Calculated properties

formula; space group; system; method; remark; result
MnS2; -; 2D slab; DFT (PBE); not the ground state; "D(E) averaged from about 0.2 eV below to about 0.2 eV above E_F 0.226 states/eV per atom; spin polarisation near the Fermi level -21.06 %; maximum local spin moment 2.756 μB"
tetragonal ScZr2C3; No. 139; under biaxial strain of +4.5% in the (110) plane, other dimensions fixed; DFT (PBE); -; D(E) averaged from about 0.2 eV below to about 0.2 eV above E_F 0.353 states/eV per atom
tetragonal ZrTi2N3; No. 139; -; MS2; -; D(E) averaged from about 0.2 eV below to about 0.2 eV above E_F 0.366 states/eV per atom
WReS3Se; -; 2D slab, uniaxial strain ε_yy = -3%, y in-plane and ⊥ shortest lattice vector; rev-vdW-DF2; -; D(E) averaged from about 0.2 eV below to about 0.2 eV above E_F 0.607 states/eV per atom
1T-CrSe2; -; (0001)-plane biaxial strain: -1.5%; DFT-LDA; -; "D(E) averaged from about 0.2 eV below to about 0.2 eV above E_F 0.663 states/eV per atom; mean carrier speed at the Fermi energy 3.082 10⁵ m/s; spin polarisation near the Fermi level 75.66 %; maximum local spin moment 2.236 μB; E(ε) − E(0) 3.614 meV per atom; average in-plane normal stress (+ tensile, − compressive) -1.979 GPa"
hexagonal Ni3AlBi; No. 187; -; DFT-LDA; -; D(E) averaged from about 0.2 eV below to about 0.2 eV above E_F 0.627 states/eV per atom
PbSiCSn; Pmm2; +2% uniaxial strain along [010]; r2SCAN+rVV10; -; "D(E) averaged from about 0.2 eV below to about 0.2 eV above E_F 0.259 states/eV per atom; mean carrier speed at the Fermi energy 9.204 10⁵ m/s"
rhombohedral TiBiFe2O6; No. 146; at p = 12 GPa; SCAN; -; "D(E) averaged from about 0.2 eV below to about 0.2 eV above E_F 0.712 states/eV per atom; spin polarisation near the Fermi level -22.60 %; maximum local spin moment 3.830 μB"
Ag2Ga2SeSTe2; -; 2D slab; DFT (PBEsol); -; D(E) averaged from about 0.2 eV below to about 0.2 eV above E_F 0.328 states/eV per atom
rhombohedral ZrTi4N5; No. 166; under biaxial strain of +1.6% in the (10-10) plane, other dimensions fixed; DFT (PBE); -; "D(E) averaged from about 0.2 eV below to about 0.2 eV above E_F 0.446 states/eV per atom; E(ε) − E(0) 9.754 meV per atom; average in-plane normal stress (+ tensile, − compressive) 9.550 GPa"
monoclinic Nb4AsP3; No. 5; (001)-plane biaxial strain: -0.8%; DFT (PBEsol); doubtful; D(E) averaged from about 0.2 eV below to about 0.2 eV above E_F 0.107 states/eV per atom
orthorhombic PtCo2Si6; No. 71; -; PW91; -; D(E) averaged from about 0.2 eV below to about 0.2 eV above E_F 0.272 states/eV per atom
trigonal TaWSe3Te; No. 156; ε_[1-100] = -1%, uniaxial; rev-vdW-DF2; -; "D(E) averaged from about 0.2 eV below to about 0.2 eV above E_F 0.634 states/eV per atom; E(ε) − E(0) 1.027 meV per atom; uniaxial stress σ (positive in tension) -1.230 GPa"
rhombohedral Ga2TeS; No. 166; under biaxial strain of +1% in the (10-10) plane, other dimensions fixed; DFT-LDA; -; "D(E) averaged from about 0.2 eV below to about 0.2 eV above E_F 0.449 states/eV per atom; mean carrier speed at the Fermi energy 8.097 10⁵ m/s; E(ε) − E(0) 2.123 meV per atom; average in-plane normal stress (+ tensile, − compressive) 1.428 GPa"
tetragonal CoNiGeSi; No. 99; -; RPBE; doubtful; D(E) averaged from about 0.2 eV below to about 0.2 eV above E_F 0.493 states/eV per atom
hexagonal MoReTe4; No. 187; at p = 1 GPa; rVV10; -; "D(E) averaged from about 0.2 eV below to about 0.2 eV above E_F 0.589 states/eV per atom; spin polarisation near the Fermi level 24.60 %; maximum local spin moment 0.423 μB"